Calculations on the carbon-lithium pair (C_{O}–Li_{i}) in m-HfO2 (charge 0, spin 1/2, on the O site with 4 Hf at a mean 2.20 Å, about C1 symmetry, nucleus: O with 4 Hf at 2.12 to 2.28 Å, 2.72 Å from the atom with the most spin) with r2SCAN on HSE06 geometries (remark: in a test radical the isotropic part was over 25% off the all-electron value) yield a ¹⁷O hyperfine coupling (A_xx + A_yy + A_zz)/3 of -14.0 MHz and a ¹⁷O anisotropic hfi parameter (A∥ − a)/2 of -4.34 MHz.
With PBEsol on HSE06 geometries, we obtain for Co on Hf's site in HfZrO4 (Pc) (polar orthorhombic phase, Hf and Zr in alternate (001) planes, charge +1, spin 1, about C1 symmetry, nucleus: O with 1 Co at 1.89 Å, 1 Zr at 2.48 Å and 1 Hf at 2.55 Å, 1.89 Å from the atom with the most spin) (remark: a lower, rearranged state exists; the ground state is unsure; another electronic state than HSE06's) a ¹⁷O hyperfine coupling (A_xx + A_yy + A_zz)/3 of -14.2 MHz, a ¹⁷O anisotropic hfi parameter (A∥ − a)/2 of -36.0 MHz, a ¹⁷O nuclear quadrupole coupling e²Qq/h of -4.73 MHz and a spin-up minus spin-down electron count in the atom's Voronoi cell of 0.659 electrons.
Calculations on substitutional iridium on the zirconium site (IrZr) in monoclinic ZrO2 (#14) (charge +3, spin 2, about C1 symmetry, nucleus: O with 1 Ir at 1.92 Å and 2 Zr at 2.15 to 2.16 Å, 1.92 Å from the atom with the most spin) with r2SCAN on HSE06 geometries (remark: in a test radical the isotropic part was over 25% off the all-electron value) yield a ¹⁷O hyperfine coupling (A_xx + A_yy + A_zz)/3 of -4.92 MHz and a ¹⁷O anisotropic hfi parameter (A∥ − a)/2 of -4.65 MHz.
Calculations on substitutional beryllium on the aluminum site (BeAl) in alpha-Al2O3 (charge +1, spin 1, about C1 symmetry, nucleus: O with 3 Al at 1.89 to 1.98 Å, with the most spin, mean of 2 alike) with r2SCAN on HSE06 geometries (remark: in a test radical the isotropic part was over 25% off the all-electron value) yield a ¹⁷O hyperfine coupling (A_xx + A_yy + A_zz)/3 of -44.5 MHz and a ¹⁷O anisotropic hfi parameter (A∥ − a)/2 of -53.2 MHz.
With r2SCAN on HSE06 geometries, we obtain for the boron-hydrogen pair (B_{Si}–H_{i}) in hafnon (HfSiO4) (charge +1, spin 1/2, about C1 symmetry, nucleus: O with 1 Si at 1.63 Å and 2 Hf at 2.09 to 2.33 Å, 2.87 Å from the atom with the most spin) (remark: in a test radical the isotropic part was over 25% off the all-electron value) a ¹⁷O hyperfine coupling (A_xx + A_yy + A_zz)/3 of -4.51 MHz and a ¹⁷O anisotropic hfi parameter (A∥ − a)/2 of -4.11 MHz.